V2MoS6 (space group C2/m) was studied in r²SCAN+rVV10, where its E_form equals -0.93 eV/atom.

Ca₇In₂Ga (space group #15) was studied in DFT (r2SCAN), where its per-atom electron population of the occupied In(5s) states equals 1.6, its normalized first moment of the occupied In 5s projected density of states about E_F equals -5.23 eV, its per-atom electron population of the occupied In(5p) states equals 3.7, its normalized first moment of the occupied In 5p projected density of states about E_F equals -1.09 eV, its per-atom electron population of the occupied Ga(4s) states equals 1.7 and its normalized first moment of the occupied Ga 4s projected density of states about E_F equals -5.66 eV.

Within DFT (r2SCAN), Ta₃VGe₂C₂ (space group #156) is found to have a mean Bader atomic volume of tantalum of 12.8 Å³, a mean Bader atomic volume of vanadium of 9.2 Å³, a mean Bader atomic volume of germanium of 19.1 Å³ and a mean Bader atomic volume of carbon of 11.4 Å³.

YNbON2 (space group P1) was studied in DFT (r2SCAN), where its nearest-neighbour Nb–N distance equals 1.91 Å, its nearest-neighbour Nb–O distance equals 2.09 Å, its nearest-neighbour Y–O distance equals 2.20 Å and its nearest-neighbour Y–N distance equals 2.28 Å.